Y3IrSe2 in Fddd by r2SCAN → average volume of yttrium atoms by Bader partitioning 15.6 Å^3, average volume of iridium atoms by Bader partitioning 34.7 Å^3, average volume of selenium atoms by Bader partitioning 32.6 Å^3
CsHgUBr6 in P-31c by r2SCAN+U → average volume of cesium atoms by Bader partitioning 44.1 Å^3, average volume of mercury atoms by Bader partitioning 44.5 Å^3, average volume of uranium atoms by Bader partitioning 18.8 Å^3, average volume of bromine atoms by Bader partitioning 41.4 Å^3
ordered Na0.5Li1.5CeSe3 in C2/m by r2SCAN → average volume of sodium atoms by Bader partitioning 9.2 Å^3, average volume of lithium atoms by Bader partitioning 4.2 Å^3, average volume of cerium atoms by Bader partitioning 19.5 Å^3, average volume of selenium atoms by Bader partitioning 37.6 Å^3
ZrW4O12 in I4/mmm by r2SCAN+U → average volume of zirconium atoms by Bader partitioning 9.8 Å^3, average volume of tungsten atoms by Bader partitioning 10.0 Å^3, average volume of oxygen atoms by Bader partitioning 13.6 Å^3
ZrTi2Rh3 in P4/mmm by r2SCAN → average volume of zirconium atoms by Bader partitioning 14.8 Å^3, average volume of titanium atoms by Bader partitioning 9.2 Å^3, average volume of rhodium atoms by Bader partitioning 20.3 Å^3
Li3Ba2TaN4 in C2/c by r2SCAN → average volume of lithium atoms by Bader partitioning 3.4 Å^3, average volume of barium atoms by Bader partitioning 25.3 Å^3, average volume of tantalum atoms by Bader partitioning 12.1 Å^3, average volume of nitrogen atoms by Bader partitioning 20.3 Å^3
K3Y(BO3)2 in Pnnm by r2SCAN → average volume of potassium atoms by Bader partitioning 19.2 Å^3, average volume of yttrium atoms by Bader partitioning 12.3 Å^3, average volume of boron atoms by Bader partitioning 1.8 Å^3, average volume of oxygen atoms by Bader partitioning 17.1 Å^3
VRhPt4 in Cmc2_1 by r2SCAN → average volume of vanadium atoms by Bader partitioning 9.0 Å^3, average volume of rhodium atoms by Bader partitioning 14.1 Å^3, average volume of platinum atoms by Bader partitioning 16.1 Å^3
NaLi2SbBr6 in R3 by r2SCAN+rVV10 → average volume of sodium atoms by Bader partitioning 9.6 Å^3, average volume of lithium atoms by Bader partitioning 3.9 Å^3, average volume of antimony atoms by Bader partitioning 20.8 Å^3, average volume of bromine atoms by Bader partitioning 38.4 Å^3
quadruple perovskite GdCu3Mn4O12 by r2SCAN+U → average volume of gadolinium atoms by Bader partitioning 12.8 Å^3, average volume of copper atoms by Bader partitioning 9.4 Å^3, average volume of manganese atoms by Bader partitioning 6.7 Å^3, average volume of oxygen atoms by Bader partitioning 10.4 Å^3
NaICl4 (sodium tetrachloroiodate) in C2/c by r2SCAN+rVV10 → average volume of sodium atoms by Bader partitioning 9.3 Å^3, average volume of iodine atoms by Bader partitioning 27.2 Å^3, average volume of chlorine atoms by Bader partitioning 33.8 Å^3
Mn5Ru3 in Cmmm by r2SCAN → average volume of manganese atoms by Bader partitioning 11.3 Å^3, average volume of ruthenium atoms by Bader partitioning 17.2 Å^3
CeMn2Ge4O12 in P4/nbm by r2SCAN+U → average volume of cerium atoms by Bader partitioning 14.7 Å^3, average volume of manganese atoms by Bader partitioning 10.6 Å^3, average volume of germanium atoms by Bader partitioning 7.5 Å^3, average volume of oxygen atoms by Bader partitioning 14.4 Å^3
BaGeSe3 in P2_1/c by r2SCAN+rVV10 → average volume of barium atoms by Bader partitioning 28.5 Å^3, average volume of germanium atoms by Bader partitioning 15.3 Å^3, average volume of selenium atoms by Bader partitioning 34.8 Å^3
Zr5Pb3Se in P6_3/mcm by r2SCAN → average volume of zirconium atoms by Bader partitioning 17.3 Å^3, average volume of lead atoms by Bader partitioning 30.8 Å^3, average volume of selenium atoms by Bader partitioning 22.5 Å^3
Ni6RhGa in C2/m by r2SCAN → average volume of nickel atoms by Bader partitioning 10.8 Å^3, average volume of rhodium atoms by Bader partitioning 14.3 Å^3, average volume of gallium atoms by Bader partitioning 11.2 Å^3
C7H7ClN4 in P2_1/c by r2SCAN+rVV10 → average volume of carbon atoms by Bader partitioning 9.3 Å^3, average volume of hydrogen atoms by Bader partitioning 4.9 Å^3, average volume of nitrogen atoms by Bader partitioning 16.3 Å^3, average volume of chlorine atoms by Bader partitioning 36.1 Å^3
Y3Mg2Pd2CuAl in Amm2 by r2SCAN → average volume of yttrium atoms by Bader partitioning 16.8 Å^3, average volume of magnesium atoms by Bader partitioning 8.6 Å^3, average volume of palladium atoms by Bader partitioning 34.4 Å^3, average volume of copper atoms by Bader partitioning 33.3 Å^3, average volume of aluminum atoms by Bader partitioning 17.9 Å^3
Ba2CoRuO6 in C2/m by r2SCAN+U → average volume of barium atoms by Bader partitioning 21.7 Å^3, average volume of cobalt atoms by Bader partitioning 7.4 Å^3, average volume of ruthenium atoms by Bader partitioning 9.6 Å^3, average volume of oxygen atoms by Bader partitioning 12.2 Å^3
Ta4GaC2P in P-6m2 by r2SCAN → average volume of tantalum atoms by Bader partitioning 12.8 Å^3, average volume of gallium atoms by Bader partitioning 19.2 Å^3, average volume of carbon atoms by Bader partitioning 11.4 Å^3, average volume of phosphorus atoms by Bader partitioning 17.6 Å^3
FePt3Cu in C2/c by r2SCAN → average volume of iron atoms by Bader partitioning 9.7 Å^3, average volume of platinum atoms by Bader partitioning 16.9 Å^3, average volume of copper atoms by Bader partitioning 10.2 Å^3
La4Sb3Te in P2/c by r2SCAN+rVV10 → average volume of lanthanum atoms by Bader partitioning 24.5 Å^3, average volume of antimony atoms by Bader partitioning 44.8 Å^3, average volume of tellurium atoms by Bader partitioning 43.9 Å^3
HfZr3C2Sb2 in P3m1 by r2SCAN → average volume of hafnium atoms by Bader partitioning 13.5 Å^3, average volume of zirconium atoms by Bader partitioning 13.8 Å^3, average volume of carbon atoms by Bader partitioning 15.3 Å^3, average volume of antimony atoms by Bader partitioning 28.6 Å^3
NaFe3(CO3)4 in R32 by r2SCAN+U → average volume of sodium atoms by Bader partitioning 8.4 Å^3, average volume of iron atoms by Bader partitioning 8.9 Å^3, average volume of carbon atoms by Bader partitioning 2.9 Å^3, average volume of oxygen atoms by Bader partitioning 13.3 Å^3